{"formula": "V₆IrAl", "sg": "Pm3̄, cubic", "xc": "r2SCAN+SOC", "density of states within about 0.4 eV of the Fermi level [states/eV per atom]": 0.879}